Simulation summary

1. Ag4Au4Al in Cm, no. 8: PET-OMAD-S (machine-learned potential) arithmetic mean of the Voigt and Reuss shear moduli 31.29 GPa, Young's modulus (Voigt–Reuss–Hill average) 86.99 GPa, Γ-point frequency of the computational cell's topmost phonon branch 195.0 cm^-1, mixing enthalpy with respect to I4/mmm Ag8Al and I4/mmm Au8Al -39.89 meV atom⁻¹, Poisson's ratio (Hill) 0.390, longitudinal sound velocity v_l (polycrystalline) 3.535 km s⁻¹
2. EuCl2 in Pnma, neutral Cl vacancy (3-fold site), 24-atom cell: DFT-PBEsol cell spin magnetic moment 57 Bohr magnetons, max. atomic spin moment m_s 6.923 Bohr magnetons
3. CoPt2 in I4/mmm, no. 139, (1 1 0)-oriented surface, film 7.6 angstroms in thickness: HSE03 density of states within about 0.2 eV of the Fermi energy 0.411 states/eV per atom, spin polarisation in the vicinity of the Fermi level -0.65 %, max. atomic spin moment m_s 2.572 Bohr magnetons
4. Ag2ZnF5 in Cmcm, (001) surface, 5.3 Å film: HISS density of states within about 0.2 eV of the Fermi energy 0.453 states/eV per atom